First-principles data

a neutral He atom interacting with a neutral Cu atom in vacuum (lowest potential curve found, separated-atom asymptote set to zero) was studied in scalar-relativistic r²SCAN (remark: not checked against measurements), where its interaction energy at a separation of 1.2 Å equals 3.000 eV, its interaction energy at a separation of 1.3 Å equals 1.864 eV, its interaction energy at a separation of 1.4 Å equals 1.212 eV, its interaction energy at a separation of 1.5 Å equals 0.833 eV, its interaction energy at a separation of 1.6 Å equals 0.606 eV and its interaction energy at a separation of 1.8 Å equals 0.367 eV.
a neutral Ne atom interacting with a neutral Hg atom in vacuum (lowest potential curve found, separated-atom asymptote set to zero) was studied in scalar-relativistic PBE0 (remark: not checked against measurements), where its interaction energy at a separation of 2 Å equals 1.968 eV, its interaction energy at a separation of 2.2 Å equals 0.980 eV, its interaction energy at a separation of 2.4 Å equals 0.491 eV, its interaction energy at a separation of 2.6 Å equals 0.244 eV, its interaction energy at a separation of 2.8 Å equals 0.117 eV and its interaction energy at a separation of 3 Å equals 0.053 eV.
a neutral S atom interacting with a neutral As atom in vacuum (lowest potential curve found, separated-atom asymptote set to zero) was studied in scalar-relativistic r²SCAN (remark: not checked against measurements), where its interaction energy at a separation of 0.5 Å equals 1051.7 eV, its interaction energy at a separation of 0.6 Å equals 580.5 eV, its interaction energy at a separation of 0.7 Å equals 334.8 eV, its interaction energy at a separation of 0.8 Å equals 206.4 eV, its interaction energy at a separation of 0.9 Å equals 133.3 eV and its interaction energy at a separation of 1 Å equals 87.68 eV.
a neutral Tc atom interacting with a neutral Pb atom in vacuum (lowest potential curve found, separated-atom asymptote set to zero) was studied in scalar-relativistic r²SCAN (remark: not checked against measurements; r2SCAN's free Tc atom has a configuration that isn't the lowest in CCSD(T); lacks spin-orbit coupling, which matters here), where its interaction energy at a separation of 1.8 Å equals 9.175 eV, its interaction energy at a separation of 2 Å equals 1.970 eV, its interaction energy at a separation of 2.2 Å equals -1.214 eV and its interaction energy at a separation of 2.4 Å equals -2.401 eV.
a neutral V atom interacting with a neutral Rb atom in vacuum (lowest potential curve found, separated-atom asymptote set to zero) was studied in scalar-relativistic LDA (remark: not checked against measurements), where its interaction energy at a separation of 0.25 Å equals 8956.1 eV, its interaction energy at a separation of 0.3 Å equals 5887.9 eV, its interaction energy at a separation of 0.35 Å equals 4056.8 eV, its interaction energy at a separation of 0.4 Å equals 2770.7 eV, its interaction energy at a separation of 0.45 Å equals 1957.3 eV and its interaction energy at a separation of 0.5 Å equals 1431.1 eV.
Within scalar-relativistic PBE0, a neutral Cd atom interacting with a neutral Ba atom in vacuum (lowest potential curve found, separated-atom asymptote set to zero) (remark: not checked against measurements) is found to have an interaction energy at a separation of 0.8 Å of 738.8 eV, an interaction energy at a separation of 0.9 Å of 466.5 eV, an interaction energy at a separation of 1 Å of 294.6 eV, an interaction energy at a separation of 1.1 Å of 189.1 eV, an interaction energy at a separation of 1.2 Å of 124.4 eV and an interaction energy at a separation of 1.3 Å of 83.77 eV.
Within scalar-relativistic PBE0, an isolated pair of neutral H and Sn atoms (lowest electronic state found, relative to the separate atoms) (remark: not checked against measurements) is found to have an interaction energy at a separation of 0.25 Å of 660.7 eV, an interaction energy at a separation of 0.3 Å of 447.8 eV, an interaction energy at a separation of 0.35 Å of 310.2 eV, an interaction energy at a separation of 0.4 Å of 219.1 eV, an interaction energy at a separation of 0.45 Å of 158.2 eV and an interaction energy at a separation of 0.5 Å of 116.7 eV.
a neutral Mg atom interacting with a neutral Zn atom in vacuum (lowest potential curve found, separated-atom asymptote set to zero) was studied in scalar-relativistic MP2 (remark: not checked against measurements), where its interaction energy at a separation of 3 Å equals 0.042 eV.
a neutral La atom interacting with a neutral Os atom in vacuum (lowest potential curve found, separated-atom asymptote set to zero) was studied in scalar-relativistic PBE0 (remark: not checked against measurements), where its interaction energy at a separation of 0.4 Å equals 8942.9 eV, its interaction energy at a separation of 0.45 Å equals 6218.8 eV, its interaction energy at a separation of 0.5 Å equals 4475.0 eV, its interaction energy at a separation of 0.6 Å equals 2461.2 eV, its interaction energy at a separation of 0.7 Å equals 1407.1 eV and its interaction energy at a separation of 0.8 Å equals 835.8 eV.
Within scalar-relativistic ωB97M-V, a neutral Mg atom interacting with a neutral Zr atom in vacuum (lowest potential curve found, separated-atom asymptote set to zero) (remark: not checked against measurements) is found to have an interaction energy at a separation of 1.8 Å of 5.839 eV, an interaction energy at a separation of 2 Å of 3.190 eV, an interaction energy at a separation of 2.2 Å of 1.619 eV, an interaction energy at a separation of 2.4 Å of 0.721 eV and an interaction energy at a separation of 2.6 Å of 0.245 eV.
Within scalar-relativistic Hartree-Fock, a neutral He atom interacting with a neutral Ni atom in vacuum (lowest potential curve found, separated-atom asymptote set to zero) (remark: not checked against measurements) is found to have an interaction energy at a separation of 2 Å of 0.789 eV, an interaction energy at a separation of 2.2 Å of 0.529 eV, an interaction energy at a separation of 2.4 Å of 0.349 eV, an interaction energy at a separation of 2.6 Å of 0.226 eV and an interaction energy at a separation of 2.8 Å of 0.144 eV.
a neutral Ne atom interacting with a neutral Hf atom in vacuum (lowest potential curve found, separated-atom asymptote set to zero) was studied in scalar-relativistic CCSD(T) (remark: not checked against measurements; lacks spin-orbit coupling, which matters here), where its interaction energy at a separation of 1.6 Å equals 5.813 eV, its interaction energy at a separation of 1.8 Å equals 2.705 eV, its interaction energy at a separation of 2 Å equals 1.344 eV, its interaction energy at a separation of 2.2 Å equals 0.762 eV, its interaction energy at a separation of 2.4 Å equals 0.478 eV and its interaction energy at a separation of 2.6 Å equals 0.311 eV.
a neutral Mo atom interacting with a neutral Pb atom in vacuum (lowest potential curve found, separated-atom asymptote set to zero) was studied in scalar-relativistic ωB97M-V (remark: not checked against measurements), where its interaction energy at a separation of 0.9 Å equals 462.3 eV and its interaction energy at a separation of 1 Å equals 292.4 eV.
Within scalar-relativistic r²SCAN, a neutral Be atom interacting with a neutral Ni atom in vacuum (lowest potential curve found, separated-atom asymptote set to zero) (remark: not checked against measurements) is found to have an interaction energy at a separation of 0.35 Å of 635.2 eV, an interaction energy at a separation of 0.4 Å of 450.9 eV, an interaction energy at a separation of 0.45 Å of 329.8 eV, an interaction energy at a separation of 0.5 Å of 245.0 eV, an interaction energy at a separation of 0.6 Å of 136.4 eV and an interaction energy at a separation of 0.7 Å of 76.19 eV.
Within scalar-relativistic MP2, a neutral Nb atom interacting with a neutral Ru atom in vacuum (lowest potential curve found, separated-atom asymptote set to zero) (remark: not checked against measurements; far from CCSD(T), as second order isn't enough) is found to have an interaction energy at a separation of 1.4 Å of 13.22 eV, an interaction energy at a separation of 1.5 Å of 2.862 eV and an interaction energy at a separation of 1.6 Å of -3.375 eV.
Within scalar-relativistic CCSD(T), a neutral F atom interacting with a neutral V atom in vacuum (lowest potential curve found, separated-atom asymptote set to zero) (remark: not checked against measurements; less sure, as one determinant describes the pair poorly) is found to have an interaction energy at a separation of 0.2 Å of 4287.6 eV.
a neutral Co atom interacting with a neutral Tl atom in vacuum (lowest potential curve found, separated-atom asymptote set to zero) was studied in scalar-relativistic CCSD(T) (remark: not checked against measurements; lacks spin-orbit coupling, which matters here; less sure, as one determinant describes the pair poorly), where its interaction energy at a separation of 1.3 Å equals 50.77 eV, its interaction energy at a separation of 1.4 Å equals 32.71 eV and its interaction energy at a separation of 1.5 Å equals 21.45 eV.
an isolated pair of neutral Ni and Br atoms (lowest electronic state found, relative to the separate atoms) was studied in scalar-relativistic Hartree-Fock (remark: not checked against measurements), where its interaction energy at a separation of 0.6 Å equals 871.7 eV, its interaction energy at a separation of 0.7 Å equals 508.4 eV, its interaction energy at a separation of 0.8 Å equals 295.7 eV, its interaction energy at a separation of 0.9 Å equals 172.0 eV, its interaction energy at a separation of 1 Å equals 103.9 eV and its interaction energy at a separation of 1.1 Å equals 65.44 eV.
a neutral K atom interacting with a neutral Sr atom in vacuum (lowest potential curve found, separated-atom asymptote set to zero) was studied in scalar-relativistic r²SCAN (remark: not checked against measurements), where its interaction energy at a separation of 2 Å equals 6.201 eV, its interaction energy at a separation of 2.2 Å equals 3.727 eV, its interaction energy at a separation of 2.4 Å equals 2.388 eV, its interaction energy at a separation of 2.6 Å equals 1.602 eV, its interaction energy at a separation of 2.8 Å equals 1.097 eV and its interaction energy at a separation of 3 Å equals 0.759 eV.
Within scalar-relativistic CCSD(T), an isolated pair of neutral H and Mg atoms (lowest electronic state found, relative to the separate atoms) (remark: not checked against measurements) is found to have an interaction energy at a separation of 0.6 Å of 29.18 eV, an interaction energy at a separation of 0.7 Å of 19.76 eV, an interaction energy at a separation of 0.8 Å of 13.10 eV, an interaction energy at a separation of 0.9 Å of 8.325 eV, an interaction energy at a separation of 1 Å of 4.957 eV and an interaction energy at a separation of 1.1 Å of 2.624 eV.
Within scalar-relativistic LDA, an isolated neutral Cr–Cr atom pair (lowest potential curve found, separated-atom asymptote set to zero) (remark: not checked against measurements) is found to have an interaction energy at a separation of 0.5 Å of 1040.7 eV, an interaction energy at a separation of 0.6 Å of 520.9 eV, an interaction energy at a separation of 0.7 Å of 270.1 eV, an interaction energy at a separation of 0.8 Å of 145.7 eV, an interaction energy at a separation of 0.9 Å of 80.21 eV and an interaction energy at a separation of 1 Å of 43.04 eV.
Within scalar-relativistic r²SCAN, an isolated pair of neutral Ar and Mo atoms (lowest electronic state found, relative to the separate atoms) (remark: not checked against measurements) is found to have an interaction energy at a separation of 3.25 Å of 0.048 eV and an interaction energy at a separation of 3.5 Å of 0.013 eV.
a neutral V atom interacting with a neutral Cu atom in vacuum (lowest potential curve found, separated-atom asymptote set to zero) was studied in scalar-relativistic CCSD(T) (remark: not checked against measurements), where its interaction energy at a separation of 0.25 Å equals 7318.8 eV, its interaction energy at a separation of 0.3 Å equals 4713.6 eV, its interaction energy at a separation of 0.35 Å equals 3207.5 eV, its interaction energy at a separation of 0.4 Å equals 2283.4 eV, its interaction energy at a separation of 0.45 Å equals 1617.2 eV and its interaction energy at a separation of 0.5 Å equals 1131.6 eV.
a neutral Sb atom interacting with a neutral Hf atom in vacuum (lowest potential curve found, separated-atom asymptote set to zero) was studied in scalar-relativistic r²SCAN (remark: not checked against measurements; lacks spin-orbit coupling, which matters here), where its interaction energy at a separation of 1.1 Å equals 183.3 eV, its interaction energy at a separation of 1.2 Å equals 120.8 eV, its interaction energy at a separation of 1.3 Å equals 79.97 eV, its interaction energy at a separation of 1.4 Å equals 53.21 eV, its interaction energy at a separation of 1.5 Å equals 35.29 eV and its interaction energy at a separation of 1.6 Å equals 23.17 eV.